{"formula": "TiRu5", "sg": "P-62m", "xc": "PET-OMAD-S (machine-learned potential)", "mean atomic volume [Å³ per atom]": 13.6}
{"formula": "Bi2OS2", "sg": "Ibam", "xc": "PET-OMAD-S+D3(BJ) (machine-learned potential)", "mean atomic volume [Å³ per atom]": 20.4}
{"formula": "Cd3HgS3Se", "sg": "P3m1", "xc": "PET-OMAD-S+D3(BJ) (machine-learned potential)", "mean atomic volume [Å³ per atom]": 24.9}
{"formula": "Sn2O3", "sg": "P21/c", "case": "-2.25% biaxial strain in the (001) plane", "xc": "r2SCAN+D3(BJ)", "mean atomic volume [Å³ per atom]": 13.5}
{"formula": "W6MoRh", "sg": "Cmmm", "xc": "PET-MAD-S 1.6 (machine-learned potential)", "mean atomic volume [Å³ per atom]": 15.6}
{"formula": "MgZnO2", "sg": "P-6m2", "case": "at 8 GPa", "xc": "LDA", "mean atomic volume [Å³ per atom]": 10.4}
{"formula": "LaAlTa2O8", "sg": "P2/m", "xc": "r2SCAN+rVV10", "mean atomic volume [Å³ per atom]": 12.2}
{"formula": "Pb2ZnO2Br2", "sg": "C2/m", "xc": "r2SCAN+rVV10", "mean atomic volume [Å³ per atom]": 21.2}